Simulation summary

Crystal  System  Method  Shortest Cu-Si distance [Å]  Shortest Cu-Ni distance [Å]  Bader charge of the Cu solute [e]  Expansion normal to the boundary, relative to the clean one [Å]
Cu substituting for Ni at the (011) twin boundary in MnP-type NiSi  1.51 solute atoms per nm²  r²SCAN  2.38  2.58  -0.12  0.04